First-principles data

We ran PBEsol+DMFT on CoCu5Pd3 [Imm2] (at 10 GPa) and found that its largest lasting moment of a d shell in the paramagnet is 1.702 μB and its largest instantaneous moment of a d shell is 1.872 μB.
We ran PBEsol+DMFT on intermetallic CrMn2Al5 [I4/mmm] and found that its largest lasting moment of a d shell in the paramagnet is 2.138 μB and its largest instantaneous moment of a d shell is 2.725 μB.
We ran PBEsol+DMFT on intermetallic FePt6In [P4/mmm] and found that its largest lasting moment of a d shell in the paramagnet is 2.900 μB and its largest instantaneous moment of a d shell is 3.038 μB.
We ran PBEsol+DMFT on intermetallic Hf4Ir2Co [R-3m] and found that its largest lasting moment of a d shell in the paramagnet is 0.585 μB, its largest instantaneous moment of a d shell is 1.511 μB and its mass enhancement of the quasiparticles is 1.476.
We ran PBEsol+DMFT on intermetallic LaNiBi2 [P4/nmm] (on the lattice of LaNiSb2) and found that its largest lasting moment of a d shell in the paramagnet is 0.079 μB, its largest instantaneous moment of a d shell is 0.937 μB and its mass enhancement of the quasiparticles is 1.205.
When D019 Fe3Ge [P63/mmc] is calculated with PBEsol+DMFT, the largest lasting moment of a d shell in the paramagnet is 1.586 μB, the largest instantaneous moment of a d shell is 2.244 μB and the mass enhancement of the quasiparticles is 4.026.
When Ag2MnSeO6 [R3] (on the lattice of Ag2MnTeO6) is calculated with PBEsol+DMFT, the largest lasting moment of a d shell in the paramagnet is 3.004 μB and the largest instantaneous moment of a d shell is 3.198 μB.
When CrFe5Al2 [I4/mmm] (-2.4% uniaxial strain along [001]) is calculated with PBEsol+DMFT, the largest lasting moment of a d shell in the paramagnet is 1.981 μB and the largest instantaneous moment of a d shell is 2.415 μB.
When intermetallic FePt3Ni2 [P1] (Cm order) is calculated with PBEsol+DMFT, the largest lasting moment of a d shell in the paramagnet is 2.804 μB and the largest instantaneous moment of a d shell is 2.970 μB.
When the niobium chromium boride Nb2CrB6 [P6/mmm] (on the lattice of V2CrB6) is calculated with PBEsol+DMFT, the largest lasting moment of a d shell in the paramagnet is 0.717 μB, the largest instantaneous moment of a d shell is 1.995 μB and the mass enhancement of the quasiparticles is 1.690.
We ran PBEsol+DMFT on the chromium nickel gold nitride CrNi2AuN [P4/mmm] (remark: not the ground state) and found that its largest lasting moment of a d shell in the paramagnet is 2.787 μB and its largest instantaneous moment of a d shell is 3.161 μB.
We ran PBEsol+DMFT on intermetallic Co2NiPd [P21/m] and found that its largest lasting moment of a d shell in the paramagnet is 1.238 μB, its largest instantaneous moment of a d shell is 1.762 μB and its mass enhancement of the quasiparticles is 3.062.
When the chromium iron silicide CrFeSi2 [Fm-3m] is calculated with PBEsol+DMFT, the largest lasting moment of a d shell in the paramagnet is 0.743 μB, the largest instantaneous moment of a d shell is 1.954 μB and the mass enhancement of the quasiparticles is 1.558.
We ran PBEsol+DMFT on intermetallic Fe4CoGa5 [P4/mmm] and found that its largest lasting moment of a d shell in the paramagnet is 0.719 μB, its largest instantaneous moment of a d shell is 1.818 μB and its mass enhancement of the quasiparticles is 1.807.
When intermetallic Sc5RhNi4 [P4/mmm] is calculated with PBEsol+DMFT, the largest lasting moment of a d shell in the paramagnet is 0.072 μB, the largest instantaneous moment of a d shell is 1.183 μB and the mass enhancement of the quasiparticles is 1.141.
When the titanium copper silver fluoride TiCuAgF8 [P3m1] (at 16 GPa) is calculated with PBEsol+DMFT, the largest lasting moment of a d shell in the paramagnet is 0.976 μB, the largest instantaneous moment of a d shell is 0.992 μB and the mass enhancement of the quasiparticles is 1.000.